DFT results

an O vacancy near the interface of HfO2/SiO2 on the (001) surface of Si (0.2 Å into the Si from interface 4, the lower (001) face of Si against SiO2, at a site bonded to 2 Si) was studied in r²SCAN (remark: one site in one model; shallow levels aren't counted), where its stable charge q for EV ≤ EF ≤ EC of Si equals 0.00 e.

Within HISS, a Si dangling bond (backed by three O) with added F near the interface of SiO2 on Si(001) (in the amorphous SiO2, 3.1 Å away from interface 1) (remark: one site in one model; shallow levels aren't counted; a lower structure may be missing) is found to have a stable charge q for EV ≤ EF ≤ EC of Si of 0.00 e.

Within r²SCAN, a Si dangling bond (backed by two N and one O) with B in place of the Si near the interface of Si4O5N2 on Si(001) (4.1 Å into the amorphous Si4O5N2 from interface 1) (remark: one site in one model; shallow levels aren't counted) is found to have a stable charge q for EV ≤ EF ≤ EC of Si of 0.00 e.

a Si dangling bond (backed by two Si and one O) with B in place of the Si near the interface of HfO2 on Si(001) (0.6 Å into the Si from interface 2, the lower (001) face of Si against HfO2) was studied in HSE (remark: one site in one model; shallow levels aren't counted), where its stable charge q for EV ≤ EF ≤ EC of Si equals 0.00 e.